- Nb₃HfO₈ (Pmmm): GGA-PBEsol formation energy -2.85 eV/atom
- ordered GeSe₀.₂₅Te₀.₇₅ (Cm), -2.4% isotropic strain within the (001) plane: HSE volume 25.8 Å³/atom
- ZrCoAs (P4/nmm): HSE formation energy -0.06 eV/atom
- MoB₃ (R3̄m): TM volume 9.1 Å³/atom
- Au₅AgSb (P4/mmm): PET-OMat-S (machine-learned potential) lowest optical phonon at the zone centre (negative if imaginary) 39.21 cm⁻¹
- Sr₂Mg₂ZnHg₃Si₄ (Cm), at the lattice parameters of Sr₂Mg₂ZnCu₃Si₄: GGA-PBEsol density of states within about 0.4 eV of the Fermi level 0.178 states/eV per atom, shear modulus (Hill average) 44.40 GPa, Young's modulus (Hill average) 117.4 GPa, Poisson's ratio (Hill average) 0.322, longitudinal speed of sound in a polycrystal 4.707 km/s, transverse speed of sound in a polycrystal 2.411 km/s
- Cu2Al4AsPSe4 (C222): HSE12s computed smallest direct gap 2.064 eV
- CsRbCaH₄ (Cmcm): HSE computed band gap 4.14 eV
- MgMnTeO6 (P312): r²SCAN (remark: not the ground state) electron effective mass 1.01 m_e
- ordered Sn₁.₅Si₁.₅Pb (P3m1): HSE formation energy 0.29 eV/atom
- Sc₆SnTe₄S (C2/m): GGA-PBEsol elastic Debye temperature 301.7 K
- Pd₇AgCuSn₃ (Imm2): BLYP (remark: doubtful: it includes the strain energy of another functional's geometry) formation energy -0.17 eV/atom
- ordered Ti₀.₅Hf₀.₅N (R3̄m), pressure: 8 GPa: PET-MAD-S 1.6 (machine-learned potential) volume 10.3 Å³/atom
- As₂S₂Se (R3̄m), +1.5% (0001) biaxial strain, out-of-plane dimension fixed: LDA electron effective mass 0.16 m_e
- NbSnPtS6 (P3m1): r2SCAN+rVV10 lattice constant a 3.532 Å, lattice constant c 17.11 Å, density 5.380 g/cm³, mean distance to the nearest neighbour 2.477 Å, shortest distance from S to its first shell of neighbours 2.385 Å, longest distance from S to its first shell of neighbours 2.538 Å
- Sc₂Co₃Sn₂ (R3m): GGA-PBEsol volume 16.0 Å³/atom